First-principles data

optB86b-vdW gives Bi<sub>3</sub>Sb<sub>3</sub>S<sub>2</sub>Te<sub>7</sub> (space group P1) an electron effective mass of 0.17 m₀. MACE-MPA-0 (machine-learned potential) predicts that GaLa<sub>4</sub>Sb (space group C2/c) has a formation energy from the elements of -0.62 eV per atom.